Calculated properties

compound, space group, system, experiment, functional, remark, result
tetragonal zirconium oxide, -, -, band gap 5.8 eV (tetragonal), LDA (VWN), -, calculated largest Eg near the Fermi energy 3.968 eV; calculated HOMO-LUMO energy gap ΔEHL 3.968 eV
Ag2AlBS4, No. 82, "indium replacing boron, 1/5 substitution", -, r²SCAN, -, calculated largest Eg near the Fermi energy 2.323 eV; calculated HOMO-LUMO energy gap ΔEHL 2.323 eV
Sc2TaNbO8, C2, "N substituting for O (site 4 of 4), 1 in 32", -, r²SCAN, doubtful, calculated largest Eg near the Fermi energy 1.746 eV
2H-copper(I) aluminate, -, -, -, vdW-DF3-opt2, -, calculated largest Eg near the Fermi energy 1.938 eV; calculated HOMO-LUMO energy gap ΔEHL 1.938 eV